Q: What does TPSS give for a two-dimensional (2D) nanosheet of Pb1 S1?
A: The valence band maximum below the vacuum level is 4.35 eV.